Simulation summary

Task: estimate the optB86b-vdW on r2SCAN geometries result for Os_Si in niobium disilicide in P6222 (remark: not checked against measurements).
Answer: solution energy (against bulk Os and bulk Si) 2.24 eV

Q: What does optB86b-vdW on r2SCAN geometries give for Ag_Au in gold dialuminide in Fm-3m (rich limits from the elemental reference phases or the onset of spontaneous vacancy formation, neglecting secondary compound phases) (remark: not checked against measurements)?
A: The solution energy (Au-rich, Ag from bulk Ag) is 1.29 eV and the solution energy (Al-rich, Ag from bulk Ag) is -0.03 eV.

Q: What does PBEsol on r2SCAN geometries give for an additional palladium atom in the amorphous Hf41Si11N48 matrix (geometry-optimized from the largest cavities, site average) (remark: not checked against measurements; a learned potential made the glass)?
A: The solution energy (against bulk Pd) is -0.61 eV.

Task: estimate the PBEsol on r2SCAN geometries result for an additional cobalt atom in the amorphous Al3O3N matrix (charge state +3, EF at midgap, averaged over the lowest-energy site of each cell) (remark: not checked against measurements; a learned potential made the glass).
Answer: solution energy (against bulk Co) 3.86 eV and solution energy (against a free Co atom) -1.96 eV

Q: What does PBEsol on r2SCAN geometries give for Nb_Mo in AlMo3 in Pm-3n (rich limits from the elemental reference phases or the onset of spontaneous vacancy formation, neglecting secondary compound phases) (remark: not checked against measurements)?
A: The solution energy (Mo-rich, Nb from bulk Nb) is -0.14 eV and the solution energy (Al-rich, Nb from bulk Nb) is -0.46 eV.

Q: What does r2SCAN on r2SCAN+rVV10 geometries give for one N2 molecule in GeS2 glass (lowest-energy solute site in one amorphous cell, centred 3.78 Å from the nearest atom of the solute-free host, minimum solute–host separation r(N–S) = 3.28 Å) (remark: not checked against measurements; a learned potential made the glass)?
A: The solution energy (from the free gas, negative if bound) is -0.10 eV.

Q: What does DFT (r2SCAN) give for Li_Ag in metallic silver in Fm-3m (remark: not checked against measurements)?
A: The solution energy (against bulk Li) is -0.45 eV.

Task: estimate the PBEsol on r2SCAN geometries result for Al_i in titanium disilicide in Cmcm (remark: not checked against measurements; it pushes an atom of Si off its site).
Answer: solution energy (against bulk Al) 4.34 eV

Task: estimate the RPBE on r2SCAN geometries result for Zr_W in tungsten hemicarbide in P-31m (remark: not checked against measurements).
Answer: solution energy (against bulk Zr and bulk W) -1.22 eV

Q: What does DFT (r2SCAN) give for an additional sodium atom in the amorphous Mo2C matrix (geometry-optimized from the largest cavities, site average) (remark: not checked against measurements; a learned potential made the glass)?
A: The solution energy (against bulk Na) is 2.77 eV.

Q: What does PBEsol on r2SCAN geometries give for an extra Rh atom in amorphous SiO2 of ordinary density, built by bond switching (charge +3, Fermi level at mid-gap, mean over cells' lowest sites) (remark: not checked against measurements; the glass is a bond-switching model)?
A: The solution energy (against bulk Rh) is 10.75 eV and the solution energy (against a free Rh atom) is 4.08 eV.

Q: What does PBEsol on r2SCAN geometries give for Cr on Ta's site in Ta in P42/mnm (the lowest of the inequivalent sites) (remark: not checked against measurements)?
A: The solution energy (against bulk Cr) is 0.09 eV.